| crystal | system | method | remark | result |
|---|---|---|---|---|
| TiN(100) (clean surface) | reaction Si2Cl6 → SiCl3* + SiCl3* at a full inhibitor layer of aniline (bound by aniline → C6H6N* + ½ H2; 4.5 per nm²), 1.78 nm² surface unit cell, gas-phase pressure of 10 Pa | transition-state theory on rev-vdW-DF2//r2SCAN+rVV10 | not checked against measurements; a higher saddle may lie on the way; its electronic state is in doubt; other bonds change too; the inhibitors move aside, over an unknown barrier; with estimated vibrations | log10 k_fwd (k_fwd in s⁻¹, adsorbed reactant) at 400 °C -11.1 |
| bare (110) face of tungsten | reaction Mo(C6H6)2 → C12H11Mo* + H* (by C-H scission) at a full inhibitor layer of butanethiol (bound by BuSH → C4H9S* + ½ H2; 6.1 per nm²), less one molecule per cell,, 1.48 nm² surface unit cell, gas-phase pressure of 10 Pa | transition-state theory on r2SCAN+rVV10 | not checked against measurements; a structure isn't fully relaxed; from a constrained structure, not a true saddle; the inhibitors move aside, over an unknown barrier; the reference layer relaxed to a lower form; the top may be a constrained point on the way into the layer; with estimated vibrations | lg of the reactive collision probability at the surface at 250 °C -13.9 |
| uncovered cubic TaN(100) in a distorted form | pentakis(dimethylamido)tantalum adsorbed on a full inhibitor layer of aniline (bound by aniline → C6H6N* + ½ H2; 3.9 per nm²), 1.54 nm² surface unit cell, gas-phase pressure of 10 Pa | transition-state theory on optB88-vdW//r2SCAN+rVV10 | not checked against measurements; its electronic state is in doubt; the ideal slab's distortion is peculiar to this cell; with estimated vibrations | log10 of the fractional coverage of physisorbed or chemisorbed intact molecules in equilibrium with the gas at 250 °C, not counting reactions -7.8 |
| bare (110) face of copper | MoO2Cl2 adsorbed, 1.08 nm² of surface per supercell | transition-state theory on optB88-vdW//r2SCAN+rVV10 | not checked against measurements; a structure isn't fully relaxed | Arrhenius E_a for molecular desorption at 250 °C 1.93 eV; log10 of the rate coefficient for molecular desorption in s⁻¹ at 150 °C -5.4; log10 of the rate coefficient for molecular desorption in s⁻¹ at 250 °C -1.0; log10 of the rate coefficient for molecular desorption in s⁻¹ at 350 °C 2.0; log10 of the rate coefficient for molecular desorption in s⁻¹ at 450 °C 4.1 |
| SiO₂(101) (α-cristobalite, OCH₃ coverage 4.9 nm⁻²) | reaction Ru(tmm)(CO)3 → Ru(tmm)(CO)2* + CO (Ru(tmm)(CO)3 = tricarbonyl(trimethylenemethane)ruthenium), 1.63 nm² of surface per supercell | HSE06-D3(BJ)//r2SCAN+rVV10 | r2SCAN+rVV10 missed its lab check on barriers | reaction barrier from the adsorbed state 1.88 eV; transition-state energy referenced to the reactants at infinite separation 1.37 eV |
| amorphous HfO2 with 6.7 OH per nm² | reaction [C6H6N]* + Hf(OiPr)4 → OiPr* + [C6H6N]Hf(OiPr)3 (Hf(OiPr)4 = tetraisopropoxohafnium) at a full inhibitor layer of aniline (bound by aniline + OH* → C6H6N* + H2O; 4.2 per nm²), less one molecule per cell,, 1.19 nm² cell | HSE06-D3(BJ)//r2SCAN+rVV10 | not checked against measurements; crowded by its periodic images; from a constrained structure, not a true saddle; one patch of a glass that a learned potential made | reaction barrier from the adsorbed state 0.76 eV |
| amorphous Si₃N₄ with 4.3×10¹⁴ cm⁻² NH₂ and 4.3×10¹⁴ cm⁻² NH | reaction N-H* + CCTBA → N-Co2(CO)6(C6H10·H)* (with further changes of bonds; CCTBA = dicobalt hexacarbonyl tert-butylacetylene), 1.16 nm² of surface per supercell | optB88-vdW//r2SCAN+rVV10 | not checked against measurements; its edge-sharing tetrahedra may be unusually reactive; one patch of a glass that a learned potential made; other bonds change too; the slab has a lower form | energy change of reaction from isolated reactants to adsorbed products -0.37 eV |
| bare (0001) face of ruthenium | reaction Hf(NMe2)4 → Hf(NMe2)3* + NMe2* (Hf(NMe2)4 = tetrakis(dimethylamido)hafnium) at a full inhibitor layer of (dimethylamino)dimethyl(octyl)silane (bound by SiMe2(nOct)(NMe2) → SiC12H28N* + ½ H2; 1.9 per nm²), less one molecule per cell,, 1.57 nm² surface unit cell, gas-phase pressure of 10 Pa | transition-state theory on rev-vdW-DF2//r2SCAN+rVV10 | not checked against measurements; the product can fall back, so it assumes a further step that takes 1 s; the reference layer relaxed to a lower form; with estimated vibrations | log10(r_net / s⁻¹) per site at 150 °C, competing reactions neglected -23.2; log10(r_net / s⁻¹) per site at 250 °C, competing reactions neglected -22.6; log10(r_net / s⁻¹) per site at 350 °C, competing reactions neglected -22.2 |